Computed values

Formula; Space group; Case; Method; Result; lab value
GaInPt; F-43m, #216; (1 1 0) facet, 11.1 Å slab; PBE; surface energy 0.79 J/m2; -
Zn2Al3; C2/m; (001) surface, 11.9 Å film; SevenNet-0 (machine-learned potential); surface energy 0.51 J/m2; -
Bi2O2S (bismuth oxysulfide); I4/mmm, #139; (1 0 0) facet, 5.7 Å slab; PBEsol; "mean distance to the nearest neighbour 2.360 Å; distance between the film's outermost nuclei 4.144 Å; shortest distance between two atoms 2.106 Å"; -
monoclinic indium monoselenide; C2/m, #12; atomically thin sheet, 2-layer stack; PBE+D3(BJ); calculated smallest direct gap 1.631 eV; bulk InSe (hexagonal layered): smallest direct gap = 1.4 eV